First-principles data

Calculations on Cs2InF5 [P4/mmm] with vdW-DF2 yield a ΔHf of -2.91 eV/atom.

Calculations on BePb3S4 [I-42m] with PBEsol yield a ΔHf of -0.40 eV/atom.

Calculations on Ag5In2 [P-1] with SG4 (remark: doubtful: it includes the strain energy of another functional's geometry) yield a ΔHf of -0.06 eV/atom.

Calculations on Rh7Cd [Fm-3m] with PET-OMat-S (machine-learned potential) yield a ΔHf of 0.06 eV/atom.

Calculations on Nb2W7 [P-3m1] with LDA (remark: doubtful: it includes the strain energy of another functional's geometry) yield a ΔHf of -0.04 eV/atom.

With RPA@r2SCAN, we obtain for V2Nb3MoC4 [P3m1] (remark: doubtful: it includes the strain energy of another functional's geometry) a ΔHf of -0.22 eV/atom.

With revTPSS, we obtain for MoPt12 [Im-3] a ΔHf of -0.01 eV/atom.

Calculations on Ag3HfF7 [R3m] with PET-MAD-S 1.6 (machine-learned potential) yield a ΔHf of -2.51 eV/atom.

With LDA, we obtain for Sb2SnTeSe4 [P1] (remark: doubtful: it includes the strain energy of another functional's geometry) a ΔHf of -0.09 eV/atom.

With r2SCAN, we obtain for SrIrNiBiSb [P4/nmm] a ΔHf of -0.45 eV/atom.

Calculations on Y3Co4As4 [Immm] with PBEsol yield a ΔHf of -0.89 eV/atom.

Calculations on Sn5Se5S [Cm] with PET-OMAD-S (machine-learned potential) yield a ΔHf of -0.42 eV/atom.

With r2SCAN, we obtain for AuNiSn4 [I-4m2] a ΔHf of 0.11 eV/atom.

With SevenNet-0+D3(BJ) (machine-learned potential), we obtain for LuAlO3 [R3m] a ΔHf of -3.30 eV/atom.

With PBEsol, we obtain for Au2InSn [Cm] a ΔHf of -0.11 eV/atom.

With PET-OMAD-S (machine-learned potential), we obtain for Cu7Cd [Fm-3m] a ΔHf of 0.06 eV/atom.

With PBEsol, we obtain for HfW2C2 [R-3m] a ΔHf of -0.45 eV/atom.

With r2SCAN, we obtain for CaCu4In2Sn [R-3m] a ΔHf of -0.05 eV/atom.

Calculations on C10H8I2N2Pd [C2/c] with PBEsol (remark: doubtful: it includes the strain energy of another functional's geometry) yield a ΔHf of -0.09 eV/atom.

Calculations on Sn3Sc6Te11Se [Cm] with LDA (remark: doubtful: it includes the strain energy of another functional's geometry) yield a ΔHf of -0.95 eV/atom.

With TM, we obtain for Ni2CrS4 [I-42m] (remark: doubtful: it includes the strain energy of another functional's geometry) a ΔHf of -0.45 eV/atom.

Calculations on Hf3Pd2Ni2P4 [Pm] with MACE-MPA-0 (machine-learned potential) yield a ΔHf of -0.96 eV/atom.

Calculations on Ag2Cu4Pd3Sn3 [P3m1] with PET-OMat-S (machine-learned potential) yield a ΔHf of -0.16 eV/atom.

Calculations on TiV2TaC4 [P2/m] with PBEsol yield a ΔHf of -0.67 eV/atom.

Calculations on ScIn2Te4 [R-3m] with optB88-vdW (remark: doubtful: it includes the strain energy of another functional's geometry) yield a ΔHf of -0.60 eV/atom.

With r2SCAN, we obtain for Au2CdGeS3Se [Cm] a ΔHf of -0.29 eV/atom.

Calculations on Ag2CuIn3 [P3m1] with PBEsol yield a ΔHf of 0.10 eV/atom.

With PBEsol, we obtain for ZrGe2 [I4/mmm] a ΔHf of -0.44 eV/atom.

With PBEsol, we obtain for vanadium sesquisulfide [R-3c] a ΔHf of -1.03 eV/atom.

With LDA, we obtain for W2Fe3P [P6_3/mmc] (remark: doubtful: it includes the strain energy of another functional's geometry) a ΔHf of -0.36 eV/atom.

Calculations on LaCuGe [P6_3/mmc] with PET-OMat-S (machine-learned potential) yield a ΔHf of -0.67 eV/atom.

With PBEsol, we obtain for La4TiAsTe2 [P2/m] a ΔHf of -0.87 eV/atom.